According to r2SCAN meta-GGA, Ba2Y2LiAg3 in I4mm ([001] axis strained uniaxially by -0.5%) has a density of states within about 0.2 eV of the Fermi energy of 0.878 states/eV per atom, an energy relative to the unstrained structure of 0.083 meV per atom and a σ (uniaxial, tension positive) of -0.204 GPa.
According to LAK, Ti3Mo2Co in P4/mmm has a density of states within about 0.2 eV of the Fermi energy of 0.999 states/eV per atom, a spin polarization near EF of -11.85 % and a maximum local spin moment of 1.447 Bohr magnetons.
According to HLE17, In3Ga2P3Bi2 in R3m has a density of states within about 0.2 eV of the Fermi energy of 0.212 states/eV per atom.
According to DFT (PBEsol), Nb2C in P-3m1 has a density of states within about 0.2 eV of the Fermi energy of 0.478 states/eV per atom.
According to r2SCAN meta-GGA, TiZn2Si in P4/mmm (+2% biaxial strain in the (001) plane, other dimensions held) has a density of states within about 0.2 eV of the Fermi energy of 0.286 states/eV per atom, a ⟨vF⟩ of 6.508 10⁵ m/s, an energy relative to the unstrained structure of 10.79 meV per atom and a direction-averaged in-plane stress σip (positive for tension) of 5.821 GPa.
According to r2SCAN+D3(BJ), CuIn in P63/mmc ([1-100] axis strained uniaxially by -1.5%) has a density of states within about 0.2 eV of the Fermi energy of 0.418 states/eV per atom, a ⟨vF⟩ of 10.51 10⁵ m/s, an energy relative to the unstrained structure of 0.778 meV per atom and a σ (uniaxial, tension positive) of -0.723 GPa.
According to r2SCAN+SOC, ScCdPt2In2 in P-4m2 has a density of states within about 0.2 eV of the Fermi energy of 0.645 states/eV per atom.
According to r2SCAN meta-GGA, BaSrIr2Ge6 in Amm2 has a density of states within about 0.2 eV of the Fermi energy of 0.366 states/eV per atom.
At the HSE06 hybrid DFT level, CaRhMnSi2 in I-4m2 shows a density of states within about 0.2 eV of the Fermi energy of 0.338 states/eV per atom, a spin polarization near EF of 12.13 % and a maximum local spin moment of 3.907 Bohr magnetons.
At the DFT (PBEsol) level, Sc4PS4 in I4/m shows a density of states within about 0.2 eV of the Fermi energy of 0.258 states/eV per atom, an arithmetic mean of the Voigt and Reuss shear moduli of 54.94 GPa, a VRH-averaged elastic modulus E of 134.6 GPa, an elastic tensor component C11 of 172.9 GPa, an elastic tensor component C12 of 27.66 GPa and an elastic tensor component C13 of 32.02 GPa.
At the DFT-LDA level, Ti2TaS5Se in P3m1 (under 1.5 GPa pressure) shows a density of states within about 0.2 eV of the Fermi energy of 0.348 states/eV per atom.
At the r2SCAN meta-GGA level, ScTi5 in P-62m (on the lattice of ScZr5) shows a density of states within about 0.2 eV of the Fermi energy of 1.469 states/eV per atom.
At the HSE06 hybrid DFT level, Mo2SnP in Pmn21 shows a density of states within about 0.2 eV of the Fermi energy of 0.538 states/eV per atom.
At the HSE06 hybrid DFT level, MgBe2Sb2 in P-3m1 shows a density of states within about 0.2 eV of the Fermi energy of 0.042 states/eV per atom.
At the r2SCAN+SOC level, TiVGe in I4/mmm shows a density of states within about 0.2 eV of the Fermi energy of 0.521 states/eV per atom.
At the HSE06 hybrid DFT level, YPd2Al in P63/mmc ([11-20], [1-100] shear strain component = +1.12%) shows a density of states within about 0.2 eV of the Fermi energy of 0.461 states/eV per atom, an energy relative to the unstrained structure of 0.064 meV per atom and a shear stress of 0.198 GPa.